Calculated properties

transition state of fluorine in-diffusion at the Si–Ti-terminated Ti₅Si₃(0001) surface, 2.1 F/nm², most stable surface site ↔ most stable subsurface site within the top 2.15 Å; rev-vdW-DF2; F height above the topmost atoms of the clean surface -0.36 angstrom; F–Ti nearest-neighbour distance 2.02 angstrom; Bader effective charge of F -0.85 e